Computed values

Ti replacing Cu at the (112)[1-10] STGB in θ-CuAl2, on a Cu site at a distance of 1.5 Å from the grain boundary plane, 1 solute atom per 0.83 nm² of boundary by r²SCAN (remark: not checked against measurements) => segregation energy from a substitutional site in bulk CuAl2 (negative if bound) -0.44 eV